| Crystal | Space group | System | Functional | Remark | Result | measured |
|---|---|---|---|---|---|---|
| Fe4B3 | No. 15 | - | LDA | - | density of states within about 0.4 eV of the Fermi level 0.635 states/eV per atom; spin polarisation near the Fermi level -32.97 %; largest spin moment on one atom 1.861 μB | - |
| Ta4CoFe3 | No. 123 | - | r2SCAN+rVV10 | - | volume 14 Å³/atom | - |
| PtGe4 | No. 152 | - | r2SCAN+rVV10 | - | density of states within about 0.4 eV of the Fermi level 0.232 states/eV per atom | - |
| GaAl5P4As2 | No. 8 | (001) plane strained biaxially by -1% | PBEsol | - | hole mass (harmonic mean over directions) 0.351 m_e; energy relative to the unstrained cell 1.968 meV/atom; mean in-plane stress, positive in tension -1.473 GPa | - |
| RbNiO6I | P312 | at 1.5 GPa | r2SCAN | - | electron effective mass 3.08 m_e | - |
| Ti2SiCrC4 | No. 156 | - | MACE-MPA-0 (machine-learned potential) | - | formation energy 0.0 eV/atom | - |
| Mg2Hg2ZnSe5 | No. 44 | with the lattice vectors of Mg2Cd2ZnSe5 | PET-MAD-S 1.6 (machine-learned potential) | - | shear modulus (Hill average) 17.92 GPa; Young's modulus (Hill average) 48.25 GPa; Poisson's ratio (Hill average) 0.346; longitudinal speed of sound in a polycrystal 3.655 km/s; transverse speed of sound in a polycrystal 1.773 km/s; elastic Debye temperature 198.9 K | - |
| Hf6PtSn | No. 147 | - | r2SCAN | - | formation energy -0.4 eV/atom | - |
| AgCuSe (copper silver selenide) | No. 194 | - | PET-MAD-S 1.6 (machine-learned potential) | without LO-TO splitting | highest zone-center phonon 183 cm-1 | - |
| BAl3P4 | No. 38 | - | GLLB-SC | - | hole mass (harmonic mean over directions) 0.366 m_e | - |
| YCu2Sn2 | No. 129 | (001) plane strained biaxially by -1% | r2SCAN+D3(BJ)-ATM | - | density of states within about 0.2 eV of the Fermi level 0.312 states/eV per atom; energy relative to the unstrained cell 1.686 meV/atom; mean in-plane stress, positive in tension -1.339 GPa | - |
| In2CoSn | F-43m | - | r2SCAN | - | density 8.283 g/cm³; mean distance to the nearest neighbour 2.982 Å; lattice constant a 6.887 Å; mean distance from the In site to its 8 nearest neighbours 2.982 Å | - |
| Y4PdGa3 | Imm2 | - | SevenNet-l3i5 (machine-learned potential) | - | volume 24 Å³/atom | - |
| NiCo2CuSn4 | No. 12 | - | SevenNet-l3i5 (machine-learned potential) | - | formation energy -0.1 eV/atom | - |
| RuCoPtAl | F-43m | - | LDA | - | density of states within about 0.2 eV of the Fermi level 1.040 states/eV per atom; mean Fermi velocity 1.772 10⁵ m/s; spin polarisation near the Fermi level 14.04 %; largest spin moment on one atom 1.190 μB | - |
| Lu2Cu2SrPbTe6 | No. 38 | - | AM05 | - | formation energy -0.9 eV/atom | - |
| Ta4AlPb | No. 97 | - | rev-vdW-DF2 | - | density of states within about 0.2 eV of the Fermi level 0.780 states/eV per atom | - |
| C34H42N6NiS4 | No. 2 | at 0.5 GPa | r2SCAN+D3(BJ) | without LO-TO splitting | highest zone-center phonon 3234 cm-1 | - |
| ScAuIn5 | No. 123 | - | PET-OMAD-S (machine-learned potential) | - | volume 23 Å³/atom | - |
| K2CuAgHf2O6 | No. 38 | - | SevenNet-0 (machine-learned potential) | without LO-TO splitting | highest zone-center phonon 691 cm-1 | - |
| Ba4RhP | No. 12 | ε_biax = +1.6% in the (001) plane, all other strains zero | r2SCAN | - | mean distance to the nearest neighbour 3.088 Å; shortest distance from P to its first shell of neighbours 3.146 Å; longest distance from P to its first shell of neighbours 3.169 Å | - |
| Sn2Zn2SeTe3 | No. 8 | - | PBEsol | - | mean distance from the Zn site to its 6 nearest neighbours 2.964 Å | - |
| TaCo6Ge5 | No. 65 | - | r2SCAN | - | density of states within about 0.4 eV of the Fermi level 0.371 states/eV per atom; spin polarisation near the Fermi level 41.43 %; largest spin moment on one atom 1.192 μB | - |
| 1T-SiTe2 | P-3m1 | - | r2SCAN+D3(BJ) | - | density 5.647 g/cm³; mean distance to the nearest neighbour 2.711 Å; lattice constant a 3.779 Å; mean distance from the Te site to its 3 nearest neighbours 2.711 Å | SiTe2 (phase not stated): density = 4.39 g/cm³ |